| formula | space group | system | method | remark | result |
|---|---|---|---|---|---|
| trigonal TiTa$_3$V$_8$ | No. 156 | point defect Va$_{Ta}^{×}$ (next to 4 Ta and 12 V), 36-atom cell | r2SCAN | - | density of electronic states g(E) within roughly 0.4 eV on either side of the Fermi level 1.197 states/eV per atom |
| tetragonal Sc$_2$Rh$_5$AlB$_2$ | No. 127 | point defect Vac$_{Sc}^{×}$, 40-atom cell, from the pure elements | PBEsol | - | formation enthalpy 4.2 eV |
| Hf3Cr2C2N3 | R3m | O substituting for N (site 1 of 3), 1 in 12 | HISS | - | net magnetic moment of the simulation cell (spin only) 21.88 μ_B; maximum local spin moment 2.686 μ_B |
| rhombohedral Sr$_2$ZrPbO$_6$ | No. 146 | - | PBEsol | - | Voigt–Reuss–Hill shear modulus 58.46 GPa; Hill-averaged Young's modulus 152.8 GPa; single-crystal elastic constant C11 249.1 GPa; single-crystal elastic constant C12 116.8 GPa; single-crystal elastic constant C13 86.12 GPa; single-crystal elastic constant C33 155.5 GPa |
| HfSnPtSe$_6$ | - | nanosheet | HSE06 | - | EA 4.7 eV |
| orthorhombic Y$_7$Ni$_2$Te$_2$ | No. 44 | - | HISS | - | computed bandgap energy 0.0 eV |
| Ti3Ta2NbRu6 | P-3m1 | - | r2SCAN | - | unit cell dimension a 4.400 Å; cell parameter along the c axis 10.80 Å |
| cubic MnRhCoSi | No. 216 | (110) slab, 8.1 Å film | HSE06 | - | density of electronic states g(E) within roughly 0.2 eV on either side of the Fermi level 0.246 states/eV per atom; spin polarization P close to the Fermi level 31.19 %; maximum local spin moment 4.226 μ_B |
| SrMgPdAg | R3m | (11-20) surface, 4.6 Å film | PBEsol | doubtful | workfunction 3.5 eV |
| trigonal ordered Hf$_{0.5}$Ti$_{1.5}$Al | No. 164 | point defect Nb$_{Hf}$, 1 in 6 | PBEsol | - | density of electronic states g(E) within roughly 0.4 eV on either side of the Fermi level 0.977 states/eV per atom |
| Sc$_3$BiTe$_2$ | - | (001)-oriented film, about 12 Å thick (on the ordered crystal's own axes) | PBEsol | - | unit cell dimension a 4.139 Å; cell length b 5.845 Å; nearest-neighbor distance averaged over all atoms 2.880 Å; distance between the outermost atomic planes 10.74 Å |
| tetragonal In$_5$N$_2$P$_2$Sb | No. 119 | (100) slab, 7.8 Å film | r2SCAN | doubtful: it includes the strain energy of another functional's geometry | surface energy per unit area 0.5 J m-2 |